compound; case; method; remark; result
OH-terminated amorphous SiO2 (4.1 OH nm⁻²); "band of the bend of CH bonded to two C (mixed with the C-C stretch of CH bonded to two C; the 2nd highest in wavenumber of 6 such; one mode per cell) at the reacting site after the step O-H* + SiPh(OMe)3 → O-SiPh(OMe)2* + MeOH, 1.5 nm² cell"; r²SCAN+rVV10; "not checked against measurements; one small patch, and a learned potential made the glass; the product may have lower forms"; IR intensity per cell from the dynamic dipole normal to the surface 1.5 km/mol
otherwise H-terminated Si(110); band of the Si-H stretch of SiH bonded to Ge and two Si (one mode per cell) at the reacting site before the step Cl* + H* → HCl(g) (at two bonded surface atoms (Si-Cl and Ge-H)), 1.3 nm² cell; DFT (PBEsol); "not checked against measurements; rough, from few k-points"; in-plane IR intensity per cell (x + y) 65 km/mol
β-Si3N4(0001) with NH2 and NH coverages of 6.0 and 6.0 nm⁻²; "band of the symmetric N-H stretch of NH2 bonded to Si (one mode per cell) at the reacting site before the step N-MoF5* + NH3 → N-MoF4(NH2)* + HF (earlier: MoF6 binds at N-H and loses F as HF; one surface proton had also moved), 1.5 nm² cell"; rev-vdW-DF2; not checked against measurements; IR intensity per cell from the dynamic dipole normal to the surface 5.5 km/mol
hydroxylated (0001) surface of α-Al2O3 at a bridging OH coverage of 15.3 nm⁻²; "band of the O-H stretch of hydrogen-bonded OH bonded to two Al (the higher in wavenumber of 2 such; one mode per cell) at the reacting site after the step O-H* + MoCl5 → O-MoCl4* + HCl, 1.4 nm² cell"; r²SCAN+rVV10; "not checked against measurements; the product may have lower forms"; IR intensity per cell from the dynamic dipole normal to the surface 12 km/mol